Calculated properties

CaF2 [Fm-3m], interstitial N / DD-RSH-CAM / distance from the N atom to its nearest neighbour, F (charge +3): 1.32 Å / distance from the N atom to its nearest neighbour, F (charge +2): 1.32 Å / distance from the N atom to its nearest neighbour, F (charge +1): 1.32 Å / distance from the N atom to its nearest neighbour, F (charge 0): 1.39 Å / distance from the N atom to its nearest neighbour, F (charge -1): 2.48 Å / distance from the N atom to its nearest neighbour, Ca (charge -2): 2.29 Å
alpha-AlF3, nitrogen interstitial (N_i) / DD-RSH-CAM (remark: the guest may have taken a host atom's site) / distance from the N atom to its nearest neighbour, F (charge +3): 1.32 Å / distance from the N atom to its nearest neighbour, Al (charge -3): 1.78 Å